Computed values

With rev-vdW-DF2, we obtain for a 3-atom Al cluster on Si(111), with one CH3 on each top Si atom (lowest form found, unreacted with the surface) (remark: the same calculation in r2SCAN+rVV10 missed its lab check) an E$_{b}$/n relative to isolated adatoms (positive = attractive) of 1.13 eV, an E$_{detach}$ (one atom to an isolated adatom) of 1.94 eV, a formation energy per metal atom (reference: bulk metal) of 1.98 eV and a binding energy per atom relative to free atoms (positive = bound) of 1.37 eV.
Calculations on Ag_2 on hydroxylated α-Al$_{2}$O$_{3}$(0001) (15.3 bridging OH nm⁻²) (minimum-energy configuration found, non-reacted with the surface) with rev-vdW-DF2 (remark: the same calculation in r2SCAN+rVV10 missed its lab check) yield an E$_{b}$/n relative to isolated adatoms (positive = attractive) of 0.86 eV, an E$_{detach}$ (one atom to an isolated adatom) of 1.71 eV, a formation energy per metal atom (reference: bulk metal) of 1.44 eV and a binding energy per atom relative to free atoms (positive = bound) of 1.33 eV.
With RPBE, we obtain for Pd_5 cluster on the bare TiN(111) surface with Ti as the outermost layer (minimum-energy configuration found, non-reacted with the surface) (remark: the same calculation in r2SCAN+rVV10 missed its lab check; a larger cell may hold a lower, longer shape; the program warned about an electronic state; the slab's magnetism may be an artefact) an E$_{b}$/n relative to isolated adatoms (positive = attractive) of 0.11 eV and an E$_{detach}$ (one atom to an isolated adatom) of 0.14 eV.
Calculations on Ir_6 cluster supported on a WSe$_{2}$ monolayer (minimum-energy configuration found, non-reacted with the surface) with HSE06+D3(BJ)//r2SCAN+rVV10 (remark: the same calculation in r2SCAN+rVV10 missed its lab check) yield an E$_{b}$/n relative to isolated adatoms (positive = attractive) of 1.72 eV and a binding energy per atom relative to free atoms (positive = bound) of 4.27 eV.
Calculations on an adsorbed titanium cluster of 3 atoms on clean MgO(100) (minimum-energy configuration found, non-reacted with the surface) with PBEsol (remark: the same calculation in r2SCAN+rVV10 missed its lab check) yield an E$_{b}$/n relative to isolated adatoms (positive = attractive) of 1.38 eV, an E$_{detach}$ (one atom to an isolated adatom) of 2.05 eV, a formation energy per metal atom (reference: bulk metal) of 2.52 eV and a binding energy per atom relative to free atoms (positive = bound) of 3.30 eV.
With r2SCAN+rVV10, we obtain for W2 cluster adsorbed on clean alpha-MoO$_{3}$(010) (minimum-energy configuration found, non-reacted with the surface) (remark: this method missed its lab check; an atom lies within the surface; a much lower form may have been missed; rests on an intact structure that is metastable against reacting with the surface) an E$_{b}$/n relative to isolated adatoms (positive = attractive) of -0.29 eV and an E$_{detach}$ (one atom to an isolated adatom) of -0.57 eV.
With r2SCAN+rVV10, we obtain for a 2-atom Ru cluster on bare θ-TaN(0001), ending in Ta (lowest form found, unreacted with the surface) (remark: this method missed its lab check; the program warned about an electronic state; the slab's magnetism may be an artefact) an E$_{b}$/n relative to isolated adatoms (positive = attractive) of -0.18 eV, an E$_{detach}$ (one atom to an isolated adatom) of -0.36 eV, a formation energy per metal atom (reference: bulk metal) of -0.13 eV and a binding energy per atom relative to free atoms (positive = bound) of 6.80 eV.
With r2SCAN+rVV10, we obtain for a 2-atom Mn cluster on Ru(0001) (lowest form found, unreacted with the surface) (remark: this method missed its lab check) an E$_{b}$/n relative to isolated adatoms (positive = attractive) of 0.00 eV, an E$_{detach}$ (one atom to an isolated adatom) of 0.00 eV and a binding energy per atom relative to free atoms (positive = bound) of 3.65 eV.
Calculations on Co_2 adsorbed on pristine β-Mo$_{2}$N(001) (minimum-energy configuration found, non-reacted with the surface) with r2SCAN+rVV10 (remark: this method missed its lab check; rests on an intact structure that is metastable against reacting with the surface; the slab's magnetism may be an artefact; its magnetic state differs between methods) yield an E$_{b}$/n relative to isolated adatoms (positive = attractive) of -0.02 eV, an E$_{detach}$ (one atom to an isolated adatom) of -0.04 eV and a binding energy per atom relative to free atoms (positive = bound) of 3.74 eV.
With r2SCAN+rVV10, we obtain for a 5-atom Cu cluster on bare rutile TiO2(110) (lowest form found, unreacted with the surface) (remark: this method missed its lab check; depends on the slab's thickness) an E$_{b}$/n relative to isolated adatoms (positive = attractive) of 0.80 eV, an E$_{detach}$ (one atom to an isolated adatom) of 1.67 eV, a formation energy per metal atom (reference: bulk metal) of 1.23 eV, a binding energy per atom relative to free atoms (positive = bound) of 2.90 eV and a fragmentation energy, N → 3 + 2 atoms, both fragments adsorbed of 1.49 eV.
Calculations on Cu5 cluster on Ag(111) (minimum-energy configuration found, non-reacted with the surface) with PBEsol (remark: the same calculation in r2SCAN+rVV10 missed its lab check) yield an E$_{b}$/n relative to isolated adatoms (positive = attractive) of 0.45 eV, an E$_{detach}$ (one atom to an isolated adatom) of 0.68 eV, a formation energy per metal atom (reference: bulk metal) of 0.87 eV, a binding energy per atom relative to free atoms (positive = bound) of 3.20 eV and a fragmentation energy, N → 3 + 2 atoms, both fragments adsorbed of 1.11 eV.
Calculations on a 3-atom Rh cluster on a free monolayer of MoS2, with one top S in 16 missing (lowest form found, unreacted with the surface) with r2SCAN+rVV10 (remark: this method missed its lab check; each separated part has a vacancy of its own) yield an E$_{b}$/n relative to isolated adatoms (positive = attractive) of -0.46 eV and an E$_{detach}$ (one atom to an isolated adatom) of -0.15 eV.
Calculations on Cu_6 on ML 1T-HfS$_{2}$ (minimum-energy configuration found, non-reacted with the surface) with rev-vdW-DF2 (remark: the same calculation in r2SCAN+rVV10 missed its lab check) yield an E$_{b}$/n relative to isolated adatoms (positive = attractive) of -0.13 eV, an E$_{detach}$ (one atom to an isolated adatom) of 0.11 eV, a formation energy per metal atom (reference: bulk metal) of 1.15 eV, a binding energy per atom relative to free atoms (positive = bound) of 2.45 eV, a fragmentation energy, N → 4 + 2 atoms, both fragments adsorbed of 0.52 eV and a fragmentation energy, N → 3 + 3 atoms, both fragments adsorbed of 0.73 eV.
With RPBE, we obtain for an adsorbed silver cluster of 6 atoms on clean ZrN(100) (minimum-energy configuration found, non-reacted with the surface) (remark: the same calculation in r2SCAN+rVV10 missed its lab check; a larger cell may hold a lower, longer shape; a cluster changed between flat and heaped in this method) an E$_{b}$/n relative to isolated adatoms (positive = attractive) of 0.16 eV, a formation energy per metal atom (reference: bulk metal) of 0.38 eV, a binding energy per atom relative to free atoms (positive = bound) of 1.63 eV, a fragmentation energy, N → 4 + 2 atoms, both fragments adsorbed of 0.58 eV and a fragmentation energy, N → 3 + 3 atoms, both fragments adsorbed of 0.96 eV.
With PBEsol, we obtain for an adsorbed ruthenium cluster of 4 atoms on clean IrO$_{2}$(110) (minimum-energy configuration found, non-reacted with the surface) (remark: the same calculation in r2SCAN+rVV10 missed its lab check; may include a change of the surface itself; the thin slab distorts) an E$_{b}$/n relative to isolated adatoms (positive = attractive) of 1.42 eV and an E$_{detach}$ (one atom to an isolated adatom) of 2.65 eV.
With r2SCAN+rVV10, we obtain for a 3-atom Co cluster on Si0.5Ge0.5(100)-(2×1), with one H on each dimer atom (lowest form found, including any reaction with the surface) (remark: this method missed its lab check; an atom lies within the surface; includes the cost of raising sunken adatoms to the surface; it reacts with the surface, and a lower structure may well be missing; its magnetic state differs between methods) an E$_{b}$/n relative to isolated adatoms (positive = attractive) of 0.33 eV.
Calculations on Al4 cluster on Ti(0001) (minimum-energy configuration found, non-reacted with the surface) with r2SCAN+rVV10 (remark: this method missed its lab check; a larger cell may hold a lower, longer shape; the slab's magnetism may be an artefact) yield an E$_{b}$/n relative to isolated adatoms (positive = attractive) of 0.34 eV, an E$_{detach}$ (one atom to an isolated adatom) of 0.56 eV, a formation energy per metal atom (reference: bulk metal) of -0.26 eV, a binding energy per atom relative to free atoms (positive = bound) of 4.00 eV and a fragmentation energy, N → 2 + 2 atoms, both fragments adsorbed of 0.69 eV.
With r2SCAN+rVV10, we obtain for a 2-atom Zn cluster on the bare m-HfO$_{2}$($\bar{1}$11) surface (minimum-energy configuration found, non-reacted with the surface) (remark: this method missed its lab check) an E$_{b}$/n relative to isolated adatoms (positive = attractive) of 0.07 eV, an E$_{detach}$ (one atom to an isolated adatom) of 0.13 eV, a formation energy per metal atom (reference: bulk metal) of 1.08 eV and a binding energy per atom relative to free atoms (positive = bound) of 0.60 eV.
Calculations on a 4-atom Au cluster on Al(111) (lowest form found, unreacted with the surface) with r2SCAN+rVV10 (remark: this method missed its lab check; a larger cell may hold a lower, longer shape) yield an E$_{b}$/n relative to isolated adatoms (positive = attractive) of 0.15 eV, an E$_{detach}$ (one atom to an isolated adatom) of 0.19 eV, a formation energy per metal atom (reference: bulk metal) of -0.03 eV, a binding energy per atom relative to free atoms (positive = bound) of 3.85 eV and a fragmentation energy, N → 2 + 2 atoms, both fragments adsorbed of 0.21 eV.
With rev-vdW-DF2, we obtain for the W_6 cluster on the clean wurtzite ZnO(10$\bar{1}$0) surface (minimum-energy configuration found, non-reacted with the surface) (remark: the same calculation in r2SCAN+rVV10 missed its lab check; a larger cell may hold a lower, longer shape; rests on an intact structure that is metastable against reacting with the surface) an E$_{b}$/n relative to isolated adatoms (positive = attractive) of 3.33 eV, an E$_{detach}$ (one atom to an isolated adatom) of 4.25 eV, a formation energy per metal atom (reference: bulk metal) of 2.43 eV, a binding energy per atom relative to free atoms (positive = bound) of 6.30 eV, a fragmentation energy, N → 4 + 2 atoms, both fragments adsorbed of 4.22 eV and a fragmentation energy, N → 3 + 3 atoms, both fragments adsorbed of 4.80 eV.
Calculations on Ir4 cluster on Mo(110) (minimum-energy configuration found, non-reacted with the surface) with r2SCAN+rVV10 (remark: this method missed its lab check) yield an E$_{b}$/n relative to isolated adatoms (positive = attractive) of 0.20 eV, an E$_{detach}$ (one atom to an isolated adatom) of 0.38 eV, a formation energy per metal atom (reference: bulk metal) of -0.04 eV, a binding energy per atom relative to free atoms (positive = bound) of 7.62 eV and a fragmentation energy, N → 2 + 2 atoms, both fragments adsorbed of 0.68 eV.
Calculations on 4-atom Au cluster on α-cristobalite SiO$_{2}$(101) with 4.9 F per 100 Å² (minimum-energy configuration found, non-reacted with the surface) with rev-vdW-DF2 (remark: the same calculation in r2SCAN+rVV10 missed its lab check) yield an E$_{b}$/n relative to isolated adatoms (positive = attractive) of 1.51 eV, an E$_{detach}$ (one atom to an isolated adatom) of 2.44 eV, a formation energy per metal atom (reference: bulk metal) of 1.66 eV, a binding energy per atom relative to free atoms (positive = bound) of 1.71 eV and a fragmentation energy, N → 2 + 2 atoms, both fragments adsorbed of 1.22 eV.
With PBEsol, we obtain for Rh_2 cluster supported on a MoSe$_{2}$ monolayer (minimum-energy configuration found, non-reacted with the surface) (remark: the same calculation in r2SCAN+rVV10 missed its lab check; rests on an intact structure that is metastable against reacting with the surface) an E$_{b}$/n relative to isolated adatoms (positive = attractive) of 0.30 eV, an E$_{detach}$ (one atom to an isolated adatom) of 0.60 eV, a formation energy per metal atom (reference: bulk metal) of 2.84 eV and a binding energy per atom relative to free atoms (positive = bound) of 3.84 eV.
With r2SCAN+rVV10, we obtain for Mo_6 adsorbed on pristine β-Si$_{3}$N$_{4}$(0001) (minimum-energy configuration found, non-reacted with the surface) (remark: this method missed its lab check; the surface is metastable, as it has a lower form; the flat form isn't level) an E$_{b}$/n relative to isolated adatoms (positive = attractive) of -0.20 eV, a formation energy per metal atom (reference: bulk metal) of 1.08 eV, a binding energy per atom relative to free atoms (positive = bound) of 4.91 eV, a fragmentation energy, N → 4 + 2 atoms, both fragments adsorbed of -0.92 eV and a fragmentation energy, N → 3 + 3 atoms, both fragments adsorbed of -1.46 eV.